DFT results

| crystal | symmetry | system | functional | result |
|---|---|---|---|---|
| hafnium tantalum germanide (HfTaGe) | P4/nmm, #129 | - | HSE06 | calculated band gap 0.00 eV |
| Fe1 Hf1 Li1 O6 Sn1 | R3, #146 | in the unit cell of LiFeHfTiO₆ | r²SCAN | maximum spin magnetic moment on a single atom 4.047 μ_B |
| Ca₃Ga intermetallic | P4/mmm, #123 | - | r²SCAN | elastic stiffness constant C13 18.53 GPa; elastic stiffness constant C33 34.36 GPa; elastic stiffness constant C44 21.52 GPa; Voigt-Reuss-Hill Poisson ratio ν_VRH 0.219; longitudinal wave velocity of the polycrystalline aggregate 4.510 km/s; transverse wave speed c_T in a polycrystalline solid 2.706 km/s |
| potassium barium iridium oxide (K₂BaIrO₅) | Immm, #71 | under biaxial strain of -0.5% in the (001) plane | r²SCAN | density of electronic states g(E) within roughly 0.2 eV on either side of the Fermi level 0.662 states/eV per atom; elastic strain energy 0.696 meV/atom; ⟨σ_∥⟩ (tension positive) -1.144 GPa |